First-principles data

HISS gives interstitial H near the HfO2/GaAs(110) interface (5.4 Å into the amorphous HfO2 from interface 1, the upper (110) face of GaAs against HfO2, bonded to 1 O at charge +1, bonded to 2 Hf at charge -1) (remark: one site in one model; the same calculation in HSE06 missed its lab check) a (+1/-1) charge transition level above the VBM of GaAs of 0.26 eV.
r²SCAN gives an As vacancy near the Al2O3/Ga-terminated GaAs(001) interface (interface 1 (Al2O3 on the upper cation-terminated (001) face of GaAs), 7.6 Å into GaAs, bonded to 4 Ga) (remark: one site in one model; the defect moves or rebonds away from this site; not converged with the cell's size; the same calculation in HSE06 missed its lab check) a (-1/-3) charge transition level above the VBM of GaAs of 0.69 eV.